DFT results

In₃AlAs₄ in P4̄3m, substitutional Si on the In site, ordered alloy; HSE06 + a hydrogenic model with r2SCAN's band mass (remark: spin-orbit coupling matters here, and is left out; this method missed its lab check); (+/0) defect level above the top of the valence band: 1.04 eV; donor ionization energy (+/0): 0.00 eV
baddeleyite-type HfO₂, substitutional Pd on the Hf site, M_tot = 1 μ_B at q = -1, M_tot = 0 μ_B at q = -2, metastable state at q = -1; DD-r2SCAN; (-/2-) defect level above the top of the valence band: 2.45 eV; (-/2-) defect level below the bottom of the conduction band: 4.13 eV
3C-SiC, C vacancy, lowest-energy structure taken separately for each charge; DD-r2SCAN (remark: not checked against measurements); (2+/+) defect level above the top of the valence band: 1.82 eV; rate of change with pressure of ET − EV for the (+2/+1) level: -5 meV/GPa; pressure coefficient of the depth of the (+2/+1) charge transition level below the conduction band edge: 3 meV/GPa
β-Ga₂O₃ in C2/m, substitutional P on the O site, 4i lattice site, nearest-neighbour shell of 3 Ga atoms, mean separation 1.87 Å; HSE06 (remark: an unsure finite-size correction; the host's gap may be too narrow; not checked against measurements); (5+/+) defect level above the top of the valence band: 2.01 eV; (5+/+) defect level below the bottom of the conduction band: 2.21 eV
AlN, N vacancy, total spin moment of 1 μB in the +2 charge state and 0 μB in the +1 charge state; r2SCAN (remark: this method missed its lab check); (2+/+) defect level above the top of the valence band: 0.43 eV; (2+/+) defect level below the bottom of the conduction band: 4.48 eV
CuAu-ordered GaAlAs₂ in P4̄m2, substitutional Li on the Al site, ordered alloy; r2SCAN with HSE06 band edges (remark: may be too deep; only probably shallow); acceptor ionization energy (0/-): 0.09 eV; (0/-) defect level below the bottom of the conduction band: 1.76 eV
GaAl₇N₈ in Cm, B in an interstitial position, ordered alloy; DD-RSH-CAM (remark: a lower state may be missing; a charge may not be stable; this method missed its lab check); (-/2-) defect level above the top of the valence band: 5.89 eV; (-/2-) defect level below the bottom of the conduction band: 0.09 eV
a vacancy of Te in free-standing monolayer 2H-WTe2; r2SCAN+rVV10 (remark: such values missed their lab check); (2+/0) defect level above the top of the valence band: -0.51 eV; (2+/0) defect level below the bottom of the conduction band: 1.68 eV; defect level ε(+2/0) with respect to the vacuum level: -5.38 eV; acceptor ionization energy (0/-): 1.16 eV; (0/-) defect level below the bottom of the conduction band: 0.02 eV; defect level ε(0/-1) with respect to the vacuum level: -3.72 eV
GaSb, Na in an interstitial position; r2SCAN+rVV10 with HSE06 band edges + a hydrogenic model with r2SCAN's band mass (remark: an unsure finite-size correction; a lower state may be missing; spin-orbit coupling matters here, and is left out); (+/0) defect level above the top of the valence band: 0.88 eV; donor ionization energy (+/0): 0.00 eV
ferroelectric LiNbO3 in R3c, Ti on Li's site; DD-RSH-CAM (remark: less sure for a partly filled d or f shell; a charge may not be stable; this method missed its lab check); (2+/+) defect level above the top of the valence band: 5.23 eV; (2+/+) defect level below the bottom of the conduction band: 1.07 eV; (+/0) defect level above the top of the valence band: 5.23 eV; donor ionization energy (+/0): 1.06 eV
2H-WSe₂ in P6₃/mmc, substitutional Pt on the W site; r2SCAN+rVV10 with HSE06 band edges (remark: spin-orbit coupling matters here, and is left out; less sure for a partly filled d or f shell; a charge may not be stable); (-/2-) defect level above the top of the valence band: 1.36 eV; (-/2-) defect level below the bottom of the conduction band: 0.14 eV
O at an interstitial site in amorphous Ga-Zn oxide (Ga:Zn = 5:1 at. ratio), at a site where it rests at charge 0 as a peroxide ion, with O bonded to Ga at 1.84 Å, and O bonded to Ga at 1.87 Å, Ga at 1.93 Å; r2SCAN (remark: a learned potential made the glass; not checked against measurements, and a related check on crystals missed; one site in one model); (0/2-) defect level above the top of the valence band: 0.74 eV
single interstitial Co atom in a-Si₂N₂O, mean of per-cell minimum-energy sites; DD-PBE0 on r2SCAN geometries (remark: not checked against measurements; a learned potential made the glass; the guest binds to a flaw of the glass in some cells; this method may prefer other sites); (+/0) defect level above the top of the valence band: 2.99 eV; acceptor ionization energy (0/-): 4.19 eV
Zr-for-Se substitution in a freestanding 1T-phase ZrSe₂ monolayer; r2SCAN+rVV10+SOC (remark: a shallow level, mostly set by the cell's size; depends on the cell's size; the same atoms are lower as another defect; such values missed their lab check); (+/0) defect level above the top of the valence band: 0.56 eV; donor ionization energy (+/0): 0.13 eV; defect level ε(+1/0) with respect to the vacuum level: -5.28 eV
2H-MoS₂, substitutional Rh on the Mo site; G0W0 from r2SCAN + r2SCAN+rVV10 relaxation energies (remark: less sure for a partly filled d or f shell; a charge may not be stable; a lower state may be missing; not converged with the cell's size; not checked against measurements); (-/2-) defect level above the top of the valence band: 1.48 eV
α-Al₂O₃, Ru in an interstitial position, total spin moment of 2 μB in the +4 charge state and 1 μB in the +3 charge state; r2SCAN (remark: the same atoms are lower as another defect; it has rearranged away from the named sites; an unsure charge correction; this method missed its lab check); (4+/3+) defect level above the top of the valence band: 0.46 eV; (4+/3+) defect level below the bottom of the conduction band: 6.69 eV